| Formula | Space group | System | Theory | Result |
|---|---|---|---|---|
| ZrSc2N2 | R-3m, rhombohedral | - | PBEsol | average DOS within approximately ±0.2 eV of the Fermi level 0.445 states/eV per atom; VRH shear modulus G 48.12 GPa; E_VRH 129.5 GPa; elastic tensor component C11 321.9 GPa; elastic tensor component C12 77.45 GPa; elastic tensor component C13 53.26 GPa |
| NiHfP | P-6m2, hexagonal | +2.4% equibiaxial strain in (0001), other strain components zero | r2SCAN-L | average DOS within approximately ±0.2 eV of the Fermi level 0.571 states/eV per atom; mean carrier speed at the Fermi energy 4.001 10⁵ m/s; elastic strain energy 23.80 meV/atom; half-trace of the in-plane stress tensor (compression negative) 10.80 GPa |